r²SCAN predicts that the (114) surface of D022 TaPd3 (I4/mmm) has a work function of 4.52 eV.

r²SCAN gives the (10-10) facet of Pd7B3 (P63mc) a work function of 4.65 eV.

r²SCAN gives the (102) surface of Ca2PdAg (P4/mmm) a work function of 2.78 eV.

r²SCAN predicts that the (110) facet of GaCo3Mn2 (Cmmm) has a work function of 4.10 eV.

r²SCAN gives the (001) surface of CuIn3 (P21/m) a work function of 4.11 eV.

r²SCAN predicts that the (20-1) facet of In3Ni2Ca3 (C2/m) (NM calculation) has a work function of 2.97 eV.

r2SCAN+rVV10 predicts that the (100) surface of AgSn2Se3 (C2/m) has a work function of 4.99 eV.

r²SCAN gives the (221) facet of Pt3Fe5 (Cmmm) a work function of 4.81 eV.